DFT results

formula; system; functional; remark; thermodynamic threshold (T = 0 K) [eV]
reaction ZrCl2(NH2)2(g) + e⁻ → ZrCl2(NH2)⁻(g) + NH2(g); -; r2SCAN-D4//ωB97X-D3(BJ); not checked against measurements; 3.27
the gas-phase dissociative ionization e⁻ + SeMe → Se + CH3⁺ + 2 e⁻; -; r2SCAN-D4//ωB97X-D3(BJ); not checked against measurements; 12.77
formation of the IrBr3⁺/O⁻ ion pair in electron collisions with free IrOBr3 molecules; -; B2GP-PLYP-D3(BJ)//ωB97X-D3(BJ); "not checked against measurements; a ground state's spin is unsure"; 11.96
gas-phase dissociative ionization e⁻ + ZnCl(OEt) → Zn(OEt)⁺ + Cl + 2 e⁻; -; r2SCAN-D4//ωB97X-D3(BJ); not checked against measurements; 12.68
the gas-phase dissociative electron attachment e⁻ + GaCl2(AsH3) → GaCl2⁻ + AsH3; -; PBE0-D3(BJ)//ωB97X-D3(BJ); not checked against measurements; -2.57
the gas-phase dissociative ionization e⁻ + SiOF → SiO + F⁺ + 2 e⁻; -; PBE0-D3(BJ)//ωB97X-D3(BJ); not checked against measurements; 21.09
gas-phase EI fragmentation pathway WI5 + e⁻ → WI4 + I⁺ + 2e⁻; -; B2GP-PLYP-D3(BJ)//ωB97X-D3(BJ); "not checked against measurements; includes a large, rough spin-orbit shift"; 11.87
gas-phase ion-pair formation e⁻ + BCl2(NHMe) → BCl2⁻ + NHMe⁺ (rearranged) + e⁻; -; CCSD(T)//ωB97X-D3(BJ); not checked against measurements; 10.13
reaction CHI2(g) + e⁻ → CI2⁻(g) + H(g); -; ωB97M-V//ωB97X-D3(BJ); not checked against measurements; 1.72
the gas-phase dissociative ionization e⁻ + PHCl → PH⁺ + Cl + 2 e⁻; -; PBE0-D3(BJ)//ωB97X-D3(BJ); not checked against measurements; 13.63
reaction MnBr(CO)3(g) + e⁻ → Mn(CO)3⁺(g) + Br(g) + 2e⁻; -; r2SCAN-D4//ωB97X-D3(BJ); not checked against measurements; 11.10
gas-phase dissociative electron attachment e⁻ + Ti(MeCp)Cl3 → TiCl3 + MeCp⁻; -; PBE0-D3(BJ)//ωB97X-D3(BJ); not checked against measurements; 1.56
gas-phase dissociative electron attachment e⁻ + EtOH → CH2CH2OH⁻ + H; parent molecule: ethanol; CCSD(T)//ωB97X-D3(BJ); not checked against measurements; 3.67
gas-phase negative ion formation via e⁻ + AlCl2 → AlCl + Cl⁻; -; B2GP-PLYP-D3(BJ)//ωB97X-D3(BJ); not checked against measurements; -0.52
gas-phase EI fragmentation pathway PtOF + e⁻ → PtF + O⁺ + 2e⁻; -; r2SCAN-D4//ωB97X-D3(BJ); "not checked against measurements; a ground state's spin is unsure"; 18.61
the gas-phase dissociative electron attachment e⁻ + IrH(PF3)2 → Ir(PF3)2⁻ + H; -; B2GP-PLYP-D3(BJ)//ωB97X-D3(BJ); not checked against measurements; 0.16